First-principles data

| Compound | System | Theory | Remark | Maximum Cl recoil energy in the slab [eV] |
|---|---|---|---|---|
| Si0.5Ge0.5(100)-(2×1), with one Cl on each dimer atom | one impact of a neutral 15 eV Ar atom, incident along the normal, aimed at a point 0.1 Å from the highest Si atom, on a line that passes 0.64 Å from Cl 1.9 Å above the top and 0.10 Å from Si at the top, slab at 0 K | r²SCAN molecular dynamics | one trajectory, not a mean | 8.57 |